Calculated properties

oxygen vacancy with H added, close to the interface between Al2O3 and As-terminated In0.5Ga0.5As(001), 1.0 Å inside the amorphous Al2O3 layer from interface 1, the top As-terminated (001) In0.5Ga0.5As face
functional: HSE06
remark: one site in one model
total spin magnetisation in charge state 0: 1 μB
closest-neighbor bond length of the H atom, to Al, charge state 0: 1.604 Å
Q(H) from IAO analysis, charge state 0: -0.23 e
largest atomic Hirshfeld spin population, on Al, charge state 0: 0.33 μB

an O vacancy with added 2 H near the interface of SiO2 on Si0.75Ge0.25(110) strained to Si, 0.3 Å into the amorphous SiO2 from interface 1
functional: HSE06
remark: one site in one model
total spin magnetisation in charge state -1: 1 μB
largest atomic Hirshfeld spin population, on Si, charge state -1: 0.47 μB

V_O with 2 added H near the a-Hf0.5Zr0.5O2/a-SiO2 interface, 1.2 Å deep in a-Hf0.5Zr0.5O2, measured from interface 1
functional: HSE06
remark: one site in one model
total spin magnetisation in charge state +2: 0.00 μB

V_N near the SiO2/GaN(1-100) interface, in GaN, 1.7 Å from interface 1, bonded to 4 Ga atoms
functional: HSE06
remark: one site in one model; the defect moves or rebonds away from this site
total spin magnetisation in charge state +1: 0.00 μB
shortest Ga···Ga separation across the vacancy, charge state +1: 3.19 Å